| Compound | Symmetry | Case | Functional | Remark | Result |
|---|---|---|---|---|---|
| Al2O3 on (0001) Al0.25Ga0.75N | - | O atom (bonded to 3 Al at 1.74 to 1.84 Å; 2.8 Å from the defect's centre; 5.1 Å into the amorphous Al2O3 from the interface at the Ga face (0001) of Al0.25Ga0.75N) at an O vacancy (charge 0; 3.2 Å into the amorphous Al2O3 from the interface at the N face (000-1) of Al0.25Ga0.75N) in a stack | PBEsol ΔSCF on HSE06 geometries | atoms' shifts narrowly missed their lab check; one small model of the interface; the glass has partly ordered | O 1s BE shift (reference: mean peak position inside the amorphous Al2O3, defect absent) 0.13 eV; ΔE_init(O 1s) relative to the mean binding energy inside defect-free a-Al2O3 0.21 eV; final-state contribution to the O 1s core-level shift relative to the mean line inside defect-free amorphous Al2O3 -0.08 eV |
| non-crystalline In–Ga–Zn oxide with [In]:[Ga]:[Zn] = 5:1:3 | - | O atom (bonded to 2 In and 2 Zn; 3.02 Å from the defect) at an O vacancy holding one H (charge -1; as H on metal; the missing O was bonded to 3 In and 1 Zn; nearest metals In at 1.9 Å, Zn at 2.3 Å, In at 2.3 Å, In at 2.5 Å and In at 3.7 Å) | r²SCAN | not checked against measurements; a learned potential made the glass; it may ionize in a larger cell; metals trap two of the electrons, and in HSE06 such forms are almost never as stable as charge +1; without the cell's charged background, about 0.2 eV higher per unit of positive charge; with the core hole its sign may differ | O 1s BE shift (initial state only) vs. mean O BE of the defect-free film -0.34 eV; change in the atom's initial-state O 1s binding energy on introducing the defect -0.02 eV |
| non-crystalline Ga2O3 | - | O atom (bonded to 3 Ga; 3.66 Å from the defect) at interstitial H (charge -1; as a hydroxyl; nearest metals Ga at 2.4 Å, Ga at 2.5 Å, Ga at 2.5 Å, Ga at 2.6 Å and Ga at 2.7 Å) | r²SCAN | not checked against measurements; a learned potential made the glass; metals trap two of the electrons, and in HSE06 such forms are almost never as stable as charge +1; includes a lasting rearrangement of the glass; without the cell's charged background, about 0.2 eV higher per unit of positive charge; with the core hole its sign may differ | O 1s BE shift (initial state only) vs. mean O BE of the defect-free film -0.11 eV; change in the atom's initial-state O 1s binding energy on introducing the defect -0.36 eV |
| InP | F-43m, #216 | stretched along [111] with all other stress components relaxed to a constant 4 GPa hydrostatic pressure, stress and strain in excess of their hydrostatic values | r²SCAN | - | tensile stress (true) at 15% extension 15.9 GPa |
| amorphous SiO2 with 4.1 OH per nm² | - | reaction O-H* + (O)2TaCl3* → (O)3TaCl2* + HCl (later ligand exchange; following O-H* + TaCl5 → O-TaCl4* + HCl and then O-H* + O-TaCl4* → (O)2TaCl3* + HCl; the grafted Ta is bonded to two O of the surface), 1.45 nm² cell | rev-vdW-DF2//r2SCAN+rVV10 | r2SCAN+rVV10 missed its lab check on barriers; may be largely strain; one patch of a glass that a learned potential made | reaction barrier 1.04 eV; energy barrier of the reverse surface reaction, from adsorbed products 0.50 eV |
| a (001) superlattice of rutile TiO2 and ZrO2 | - | 7 and 1 cation planes in turn, stress-free, space group Pmna, the ideal rutile cell's axes a ≤ b, single domain at 0 K and fixed strain | r2SCAN+rVV10 with PBEsol's Born charges and ε∞ | this method missed its lab check; undoped rutile TiO2 comes out much too soft | minimum principal static relative permittivity 149; second-largest eigenvalue of the total (electronic + ionic) dielectric tensor 155; static dielectric constant κ along the highest-permittivity principal axis 269 |
| InGaZnO4 in a low-density amorphous state at 5.24 g/cm³ | - | Zn atom (with a share of the trapped electrons; neighbours O at 1.91 and 2.03 Å; nearest metal Ga at 2.51 Å; 1.72 Å from the defect) at an O vacancy (charge 0; the missing O was bonded to 2 In, 1 Ga and 1 Zn; nearest metals Ga at 1.6 Å, Zn at 1.7 Å, In at 2.5 Å, In at 3.2 Å and Ga at 3.8 Å) | r²SCAN | a learned potential made the glass | number of s electrons gained within the atom's sphere on introducing the defect 0.08 |
| gas-phase reaction La(OMe)3 + NH3 → La(NH2)(OMe)2 + MeOH | - | - | PBE0-D3(BJ)//ωB97M-V | not checked against measurements; the saddle lies below the separated products; the reactants first form a complex; the barrier from the reactants' complex may be much higher | Δ‡H (one step, 298 K, from separated reactants) -11.5 kJ mol⁻¹ |
| MoCl5 adsorbed on Mo(110) precovered with 3.6 CH3 per nm² | - | 1.12 nm² cell | RPBE//rev-vdW-DF2 | the same calculation in rev-vdW-DF2 missed its lab check on clean surfaces; a bond is so stretched that an adsorbate may be little more than its pieces; an adsorbed state may be short-lived; it may split as it lands | adsorption energy (negative values indicate binding) -3.96 eV; shift in adsorption energy vs. the clean surface (positive if weaker) 0.13 eV |
| Si at a Σ = 5 (001) twist boundary in fcc Cu | - | areal solute density 1/0.64 nm⁻² | GGA-PBEsol | the same calculation in r2SCAN missed its lab check | segregation energy at the most stable site, relative to a substitutional site in bulk Cu (negative = favorable segregation) -0.15 eV |
| gaseous dimethylcadmium (CdMe2) | - | Cd atom (bonded to 2 C), isolated molecule | PBEsol ΔSCF on r2SCAN+rVV10 geometries | its lab check passed, but lacked some of these elements; its calibration, in a metal, may not carry over | Cd 3d5/2 core-electron binding energy (CEBE) relative to vacuum after calibration to a single measured line 411.82 eV |
| N(CH3)2 adsorbed on the Si-terminated TaSi2(10-12) surface | - | - | optB88-vdW//rev-vdW-DF2 | the same calculation in rev-vdW-DF2 missed its lab check | formation energy relative to CH4(g), NH3(g) and H2(g) 0.56 eV |
| non-crystalline In–Ga–Zn oxide with [In]:[Ga]:[Zn] = 2:3:1 | - | O atom (bonded to 1 In and 2 Ga; 2.45 Å from the defect) at interstitial H (charge -1; as H on metal; nearest metals Zn at 1.6 Å, Ga at 1.9 Å, Zn at 2.3 Å, Ga at 2.8 Å and Ga at 3.0 Å) | HSE06 on r2SCAN geometries | such values missed their lab check; a learned potential made the glass; usually not the lowest form at this charge | ¹⁷O quadrupolar coupling constant C_Q 5.73 MHz |
| RuCl4* + H* -> RuCl3* + HCl* step on the Al-terminated RuAl(100) slab | - | - | harmonic transition-state theory on r2SCAN+rVV10//rev-vdW-DF2 | the same calculation in rev-vdW-DF2 missed its lab check on barriers; a bond is so stretched that an adsorbate may be little more than its pieces; only an estimate, as no saddle converged | log10 of the reverse rate constant in s⁻¹ at 300 °C, per site at unit coverages 3.6 |
| reaction TiF* + H* → Ti* + HF* on Al-terminated γ-TiAl(110) | - | - | RPBE//rev-vdW-DF2 | this method puts whole depositions too far uphill; may include the slab's own magnetism | ΔE_rxn (species adsorbed separately) 2.37 eV |
| amorphous Ta2O5 with 4.7 OH/nm² | - | tricarbonyl(2,3-dimethylbutadiene)ruthenium adsorbed, cell footprint 1.27 nm² | ωB97M-V//r2SCAN+rVV10 | not checked against measurements; one patch of a glass that a learned potential made; the slab has a lower form | molecular adsorption energy (negative if bound) -1.20 eV |
| NiAl | Pm-3m | free-standing 0.61 nm diameter [110] nanowire, 10 atoms per repeat, as Al5Ni5 | PBEsol on rescaled r2SCAN geometries | functionals differ widely on its moments; its moments gain little, and may vanish with more k-points | max. site magnetic moment 0.00 μ_B |
| monoclinic ZrO2 | P21/c | threefold O site | GGA-PBEsol | - | nearest-neighbor O–Zr distance 2.05 Å; bond-stretching force constant k between O and its nearest Zr neighbor 6.1 eV/Å²; separation of oxygen from its 2nd nearest neighbouring zirconium atom 2.06 Å; O–Zr stretching force constant for the 2nd nearest Zr atom 5.7 eV/Å²; d(O–Zr) for the 3rd nearest Zr atom 2.15 Å; k_stretch(O–Zr) for the 3rd nearest Zr 3.3 eV/Å² |
| gas-phase reaction AlH2(MeCp) → AlH + MeCpH | - | MeCpH: 1-methylcyclopentadiene | rev-vdW-DF2//PBE0-D3(BJ) | not checked against measurements | heat of reaction, ΔH, at 298 K 193.0 kJ mol⁻¹ |
| gas-phase negative ion formation via e⁻ + NbOF2 → NbOF⁻ + F | - | - | B2GP-PLYP-D3(BJ)//ωB97X-D3(BJ) | not checked against measurements; a ground state's spin is unsure | thermochemical onset at 0 K 5.05 eV |
| ZnF2(110) | - | reaction Zn* + 2 F* + H2(g) → Zn vacancy + ZnHF(g) + HF(g) at a top Zn atom (originally bonded to 5 F), 1.65 nm² cell | ωB97M-V//r2SCAN+rVV10 | r2SCAN+rVV10 missed its lab check on which materials etch | overall reaction energy, normalised to the number of atoms removed 4.03 eV |
| Ga3PdSr | Cmcm, #63 | r²SCAN meta-GGA geometry, axes labelled b, a, c from longest to shortest | r2SCAN with spin–orbit coupling + Boltzmann transport with a constant mean free path | the same calculation in r2SCAN missed its lab check | apparent carrier concentration from the magnitude of the mean Hall coefficient at 295 K 3.63 ×10²² cm⁻³; carrier Hall mobility normalised to a mean free path of 1 nm at 295 K 0.794 cm² V⁻¹ s⁻¹ |
| a shorted capacitor of polar (Pca21) Hf0.5Zr0.5O2 (111) between Ru(0001) electrodes | - | 6 cation planes thick, ordered alloy, hcp Ru strained to fit the film, abrupt single-domain model, polarization counted from cubic fluorite, with Ta in place of all the outermost cations and 1/2 O added for each outermost cation at its top interface, polarized toward the top interface | r2SCAN+rVV10 | not checked against measurements; the film became distorted at an interface | zero-field P_z of the mid-film structure (cubic fluorite reference) 25.3 μC cm⁻²; electric displacement field at the center of the film 23.9 μC cm⁻²; out-of-plane lattice strain in the center of the film relative to bulk under the same in-plane strain 0.3 %; mean out-of-plane polar shift between the cation and anion sublattices in the bulk 0.17 Å |
| Ag2Sr3 | R-3, #148 | r²SCAN geometry | r2SCAN with spin–orbit coupling + Boltzmann transport with a constant mean free path | the same calculation in r2SCAN missed its lab check | weak-field ordinary Hall coefficient at 295 K with the magnetic field along the a axis -0.927 ×10⁻¹⁰ m³/C; ordinary part of the weak-field Hall coefficient at 295 K for H//c (R_H < 0 if electron-like) 0.085 ×10⁻¹⁰ m³/C; direction-averaged ordinary low-field Hall coefficient R_H at 295 K (negative for electrons) -0.589 ×10⁻¹⁰ m³/C |